Computed values

Within r2SCAN+rVV10, HgPbI2 in R3m, rhombohedral is found to have a field gradient Vzz (Pb) of 1.04 ×10²¹ V/m², a field gradient Vzz (Hg) of -1.79 ×10²¹ V/m², a field gradient's asymmetry (Hg) of 0.00, a quadrupole coupling size (Hg) of 16.7 MHz and a highest NQR line (Hg) of 8.37 MHz.

Pb2MnV2O9H in P2_1/m, monoclinic was studied in r2SCAN with spin–orbit coupling, where its magnetic anisotropy constant equals 0.067 MJ/m³, its magnetic anisotropy energy equals 0.081 meV per magnetic atom, its magnetic anisotropy field equals 0.70 T, its magnetic hardness parameter equals 1.21 and its bound on the energy product equals 11 kJ/m³.

Ga2MnSc3 in Cmmm, orthorhombic was studied in r2SCAN with spin–orbit coupling, where its magnetic anisotropy constant equals 0.054 MJ/m³, its magnetic anisotropy energy equals 0.039 meV per magnetic atom, its magnetic anisotropy field equals 0.44 T, its magnetic hardness parameter equals 0.85 and its bound on the energy product equals 19 kJ/m³.

Within r2SCAN, diffusion of the S_O-V_O complex in wurtzite beryllia (charge state 0) (remark: only the highest hops were relaxed with spin polarisation) is found to have a migration barrier (at least along [1 2 0]) of 5.00 eV.

Within r2SCAN shifted to the HSE06 gap, CaNiOTe in P21/m is found to have a direct absorption at 589 nm of 68 per μm.

Holes in Mo4SrBa3O16 in P1, triclinic was studied in HSE06 with spin–orbit coupling (remark: The holes are so heavy that they may hop rather than move in bands, which the calculation assumes), where its highest power factor over relaxation time (300 K) equals 12 ×10¹⁰ W/(m K² s), its highest power factor over relaxation time (600 K) equals 14 ×10¹⁰ W/(m K² s) and its highest power factor over relaxation time (900 K) equals 14 ×10¹⁰ W/(m K² s).

K3CeU3S8 in R-3m was studied in r2SCAN+rVV10, where its mean Bader charge (K) equals 0.82 e, its mean Bader charge (Ce) equals 1.84 e, its mean Bader charge (U) equals 2.00 e and its mean Bader charge (S) equals -1.29 e.

Within r2SCAN+U, RhMnSbO6 in C2/c, monoclinic is found to have an electrons per atom (filled shells, Sb 5p) of 1.0, a band centre from the Fermi level (filled shells, Sb 5p) of -5.88 eV, an electrons per atom (filled shells, O 2p) of 4.9 and a band centre from the Fermi level (filled shells, O 2p) of -3.83 eV.

Within HSE06, a S vacancy in TiBa2S4 in Pnma, orthorhombic (crystallographic site 8d, x/a = 0.17, y/b = 0.51, z/c = 0.65) (remark: further charges may be stable; From another starting structure this defect rearranged the whole cell, so a lower form exists, its energies are upper limits, and its levels may be wrong) is found to have a transition level below conduction band (+1/0) of 0.39 eV.

Ir3HfBa4O12 in R-3m, rhombohedral was studied in r2SCAN, where its Curie Weiss temperature equals 12 K.

Au3O2(CO3)2 in P21/c was studied in r2SCAN shifted to the HSE06 gap, where its direct absorption at 589 nm equals 30 per μm.

a-Ga11Te89 (at.%) was studied in r2SCAN, where its static dielectric constant equals 34.078.

Y6CSe2 in P21/c was studied in r2SCAN+rVV10, where its net magnetic moment equals 0.00 μB per atom.

Within r2SCAN, CrZrGe in Pnma, orthorhombic is found to have a Neel temperature of 914 K, a fastest magnon speed of 93 km/s and a slowest magnon speed of 66 km/s.

Within r2SCAN, a neutral Zr vacancy in CuNiZr in Cmcm, orthorhombic (Zr-rich conditions) (remark: ends as Cu on Zr's site beside a vacancy of Cu) is found to have a change of net moment of 0.0 μB.

CuBS2 in P2_1, monoclinic was studied in r2SCAN, where its rms displacement along one axis at 298 K (Cu) equals 0.116 Å, its rms displacement along one axis at 298 K (B) equals 0.101 Å and its rms displacement along one axis at 298 K (S) equals 0.094 Å.

Ir3MnCa2Si4 in P-4m2, tetragonal was studied in r2SCAN with spin–orbit coupling, where its magnetic anisotropy constant equals 0.46 MJ/m³ and its magnetic anisotropy energy equals 0.48 meV per magnetic atom.

Within r2SCAN with HSE06 band edges, the O self-interstitial in γ-YDS in P2_1/c, monoclinic is found to have a transition level above valence band (+2/+1) of 0.89 eV.

Ga3Ir4Cr in P4/mmm, tetragonal was studied in r2SCAN, where its quadrupole coupling size (Ir) equals 65.5 MHz and its highest NQR line (Ir) equals 32.9 MHz.

Within r2SCAN+rVV10 with HSE06 band edges, MoP(0001) deposited on GeSb2Te4(0001) (remark: this method failed a lab check: a barrier's change between two metals on one substrate) is found to have an electron barrier of -0.10 eV and a hole barrier of 0.22 eV.

Within r2SCAN, Ti4Ta2In in C2/m is found to have a Curie temperature of 300 K, a mean field temperature of 569 K and a Curie Weiss temperature of 568 K.

ZnV5 in Cmmm, orthorhombic was studied in r2SCAN with spin–orbit coupling, where its magnetic anisotropy constant equals 0.087 MJ/m³ and its magnetic anisotropy energy equals 0.015 meV per magnetic atom.

Within r2SCAN, Dy2ZnS2O14Te2 in P-1, triclinic (temperature: 300 K) is found to have a lattice thermal conductivity (a) of 2.5 W/(m K), a lattice thermal conductivity (b) of 1.8 W/(m K) and a lattice thermal conductivity (c) of 1.8 W/(m K).

Within r2SCAN+rVV10, Bi2Pb4Te2Se5 in R-3m, rhombohedral is found to have a field gradient Vzz (Bi) of 0.006 ×10²¹ V/m², a quadrupole coupling size (Bi) of 0.063 MHz and a highest NQR line (Bi) of 0.011 MHz.